DFT (r2SCAN) gives the (311) surface of LaOS (Cmce) (ending in O2S over La4S2) an outward displacement of the outermost O atoms relative to the slab centre of -0.20 angstrom and an outward displacement of the outermost S atoms relative to the slab centre of 0.70 angstrom.

r²SCAN+U predicts that a (110)-oriented surface of rutile-type manganese(II) fluoride (F-terminated, with Mn2F2 beneath) has an outward displacement of the outermost F atoms relative to the slab centre of -0.06 angstrom.